First-principles data

Crystal  Space group  Theory  Result
Ta4MgSe8  C2/m, monoclinic  r2SCAN  net spin moment 0.00 μB per atom
C12H10N2NiO4  C2/c  r²SCAN+rVV10  effective mass of holes in the a direction 8.7 m0; hole effective mass along the b axis 16 m0; hole effective mass along the c axis 20 m0
NpInI6  C2, monoclinic  r²SCAN+rVV10  In-site Vzz -1.29 ×10²¹ V/m²; In-site field-gradient asymmetry parameter 0.73; magnitude of e²qQ/h at the In site 24.1 MHz; highest NQR transition frequency for In 3.83 MHz
BiGa2Zn2  I4/mmm, tetragonal  r2SCAN  calculated energy band gap 0.00 eV
CuRhScY  F-43m, cubic  r2SCAN  spectral position of the reflectivity minimum 420 nm; dip reflectivity R_dip 34 %
USbAs  P4/nmm  r2SCAN  average U Bader charge 1.65 e; average Sb Bader charge -0.39 e; average As Bader charge -1.26 e
Cs2IrO2F4  C2/m  r2SCAN  mean atoms-in-molecules (AIM) basin volume for Cs 33.1 Å^3; mean atoms-in-molecules (AIM) basin volume for Ir 10.8 Å^3; mean atoms-in-molecules (AIM) basin volume for O 16.2 Å^3; mean atoms-in-molecules (AIM) basin volume for F 14.9 Å^3
Ba2Zn4Ge3Bi  P-4m2, tetragonal  r2SCAN  E_f -0.42 eV atom⁻¹